| Crystal | Space group | Case | Functional | Remark | Result | experiment |
|---|---|---|---|---|---|---|
| TmMg3 | P63/mmc | - | r²SCAN | - | density 4.10 g/cm³; energy above competing phases 23 meV/atom; states at Fermi level 0.86 per eV per atom | - |
| VCr3 | Fm-3m | (100) surface | r²SCAN | - | surface energy 2.46 J/m² | - |
| hexagonal Sc3Ni3SiAs2 | P-62m | - | r²SCAN | - | net magnetic moment 0.00 μB per atom | - |
| tetragonal Ti4RuB2As | I4/mcm | - | the RPA on formation and cohesion (on PBEsol's orbitals) | from hcp Ti and grey As | formation energy by the RPA -0.88 eV per atom | - |
| monoclinic Bi2SiO5 | C2/m | - | r²SCAN | - | density 8.10 g/cm³; cohesive energy 4.87 eV/atom | - |
| orthorhombic Th2ZrO6 | Imm2 | - | HSE06 | - | computed least direct gap 5.53 eV; density 9.00 g/cm³; energy above competing phases 92 meV/atom | - |
| orthorhombic BaMgF4 | Cmc21 | - | r²SCAN | - | static dielectric constant 10.6 | BaMgF4 (Cmc21): static permittivity = 10 (film) |
| orthorhombic MgAuIn | Pnma | - | r²SCAN | - | net magnetic moment 0.00 μB per atom | - |
| tetragonal RbKO | P4/nmm | - | DD-r2SCANH with spin-orbit coupling | - | computed band gap 4.73 eV | - |
| NaGeReO6 | P312 | - | r²SCAN | - | volume 12.4 Å³ per atom | - |
| orthorhombic PdZr2O5 | Cmmm | - | r²SCAN | - | net magnetic moment 0.00 μB per atom | - |
| orthorhombic Rb2CrO4 | Pnma | - | r²SCAN | - | net magnetic moment 0.00 μB per atom | - |
| cubic Au2MnIn | Fm-3m | - | r²SCAN | - | density 13.00 g/cm³; energy above competing phases 67 meV/atom; cohesive energy 3.37 eV/atom; states at Fermi level 0.36 per eV per atom | - |
| orthorhombic ZrCrGe | Pnma | - | PBE | - | formation energy -0.49 eV per atom | - |
| monoclinic ordered TaTe0.5Se1.5 | Pm | - | r2SCAN+rVV10 | the magnetic order is undecided | largest atomic moment 0.15 μB; magnetisation 0.00 T; size of the spin polarisation at Fermi level 0.0 %; lead of parallel spins over the best other order -2 meV per magnetic atom | - |
| tetragonal Ra2MgF6 | I4/mmm | - | r2SCAN0 | - | volume 15.5 Å³ per atom | - |
| double perovskite Cs2CuInBr6 | - | - | PBE0 | - | net magnetic moment 0.00 μB per atom | - |
| Cs3NiO2(O2) | P-1 | - | r2SCAN+U | - | computed band gap 0.09 eV | - |
| monoclinic Cs3TbS3 | C2/m | - | r²SCAN | 4f levels left out | computed band gap 2.82 eV | - |
| orthorhombic ReOsB6 | Imm2 | - | PBE | - | volume 8.4 Å³ per atom | - |
| orthorhombic ordered Ba0.5Sr0.5Cu2O4 | Cmmm | - | r²SCAN | - | volume 14.7 Å³ per atom | - |
| monoclinic Au2P5 | C2/m | - | HSE06 | - | computed least direct gap 1.03 eV | - |
| cubic Tl3VO4 | P213 | - | r²SCAN | - | net magnetic moment 0.00 μB per atom | - |
| cubic BaReO3 | Pm-3m | - | r²SCAN | - | density 9.35 g/cm³; cohesive energy 5.93 eV/atom | - |